Within r2SCAN with spin–orbit coupling, free holes in Hg2Ge2As3P [C2] (remark: The undoped crystal's own electrons and holes change the coefficient by 10 μV/K or more up to 10¹⁹ per cm³ at 300 K, up to 10¹⁹ at 600 K and up to 10²⁰ at 900 K, and the second set's often at heavier doping and lower temperature too. Those values, of which some even have their sign reversed, hang on the gap, and on giving electrons and holes the same relaxation time. r2SCAN usually makes a gap too narrow. HSE06 gives these bands a gap of 0.04 eV) is found to have a thermoelectric power (TEP) at 600 K with doping of 1e+18 per cubic centimetre of -22 uV/K, a thermoelectric power (TEP) at 600 K with doping of 1e+19 per cubic centimetre of 109 uV/K, a thermoelectric power (TEP) at 600 K with doping of 1e+20 per cubic centimetre of 154 uV/K and a thermoelectric power (TEP) at 600 K with doping of 1e+21 per cubic centimetre of 71 uV/K.
SnSr3S4 [Pmm2] was studied in r2SCAN+rVV10 (remark: without LO-TO splitting), where its highest phonon wavenumber at q = 0 (without LO–TO splitting) equals 256 1/cm.